r2SCAN+rVV10 run on Hg2AgRb2Cl8 [C2/m] (remark: without LO-TO splitting) finished: highest optical phonon frequency at Γ = 343 cm^-1
HSE06 run on CrMn3O6 [R-3] finished: ion-clamped dielectric constant = 6.08, refractive index n = 2.47, optical anisotropy Δn = 0.054, below-bandgap Fresnel reflectance = 0.179, electronic polarisability = 15.4 Å³ per formula unit